{"compound": "TaPd2", "space_group": "Immm", "system": "+3.6% biaxial strain in the (001) plane, other dimensions held", "method": "MS2", "mean Fermi velocity [10⁵ m/s]": 4.733}
{"compound": "IrAu3", "space_group": "Pm-3m", "system": "on the lattice of IrPd3", "method": "vdW-DF-cx", "mean Fermi velocity [10⁵ m/s]": 4.465}